GGA-PBEsol run on Al2O3 (Pbcn), Co substituting for Al, 1 in 16 finished: ΔE_sub = 5.23 eV
r²SCAN run on Ru₄Zr₅Sc (No. 123), point defect Ta(Zr) (site 3 of 3), 1/20 substitution finished: ΔE_sub = 0.67 eV
GGA-PBEsol run on SiGeO₄ (No. 65), vanadium on the Si site, 1/4 substitution finished: ΔE_sub = 1.20 eV
GGA-PBEsol run on ZnS (No. 156), point defect Ta(Zn) (site 2 of 8), 1/24 substitution (remark: doubtful) finished: ΔE_sub = 3.45 eV
r²SCAN run on CrMoW₃N₅ (No. 156), point defect Sn(Mo), 1/4 substitution finished: ΔE_sub = 3.38 eV
HSE06 run on Ga₆Cu₄Y (No. 187), point defect Al(Ga) (12-fold site), 1/18 substitution finished: ΔE_sub = -0.11 eV
SevenNet-0 (machine-learned potential) run on SrPt3P (C2/m), Ba substituting for Sr, 1 in 6 finished: ΔE_sub = 0.25 eV
r²SCAN run on SrPb2Ti3O9 (Pm), Nb substituting for Ti (site 2 of 3), 1 in 6 finished: ΔE_sub = 1.63 eV
r²SCAN+SOC run on YPtPdIn (F-43m), Cu substituting for Pt, 1 in 8 (remark: doubtful: it includes the strain energy of another functional's geometry) finished: ΔE_sub = 1.41 eV
GGA-PBEsol run on Ti3Zn3N (Fd-3m), Sn substituting for Ti, 1 in 12 finished: ΔE_sub = 2.74 eV
r²SCAN+rVV10 run on NiMgO₂ (No. 47), point defect Cu(Ni), 1/8 substitution finished: ΔE_sub = 1.30 eV
MACE-MPA-0 (machine-learned potential) run on B1 PbTe, point defect Ti(Pb), 1/16 substitution finished: ΔE_sub = 0.18 eV